Simulation summary

CsRbSF6 [P3m1, no. 156] by GGA-PBEsol => average electron effective mass 1.30 m_e
MgGa2Se3Te [P1, no. 1] by r2SCAN meta-GGA => average electron effective mass 0.21 m_e
Al7GaC2O8 [Cm, no. 8] by DFT-LDA => average electron effective mass 0.40 m_e
Ag3Tl2BiO6 [C2/m] by HSE06 hybrid DFT => average electron effective mass 1.23 m_e
LiAg3TiS4 [P-43m, no. 215] by r2SCAN meta-GGA => average electron effective mass 1.87 m_e
LiScAuGa [F-43m] by TASK => average electron effective mass 0.85 m_e
Ba2PI [R3m] by TASK => average electron effective mass 0.60 m_e
W2SO5 [P4mm, no. 99] by HSE06 hybrid DFT (remark: doubtful) => average electron effective mass 0.32 m_e
RbAgCaH4 [I4mm, no. 107] by OFR2 => average electron effective mass 1.13 m_e
LiMgSeCl [R3m, no. 160] by GGA-PBEsol => average electron effective mass 0.28 m_e
K2HfTeO6 [Fm-3m, no. 225] by r2SCAN meta-GGA => average electron effective mass 0.43 m_e
MgCdAt4 [I4_1/a, no. 88] by rMGGAC => average electron effective mass 0.26 m_e